DFT results

- amorphous Al2O3 bearing F, in a rearranged configuration, recoil ejection of AlF from the surface, 1.11 nm² cell, 0 K, one simulation of a 18.28 eV kick along the outward normal to the whole AlF unit, which is anchored by 3 Al-O bonds and whose Al sits 1.40 Å below the top atom: r2SCAN molecular dynamics (remark: a learned potential made the glass) upward displacement of the AlF after 6.18 fs 0.53 Å, upward displacement of the AlF after 12.52 fs 1.04 Å, upward displacement of the AlF after 19.33 fs 1.52 Å, upward displacement of the AlF after 28.59 fs 2.06 Å, upward displacement of the AlF after 38.4 fs 2.55 Å, upward displacement of the AlF after 49.38 fs 3.03 Å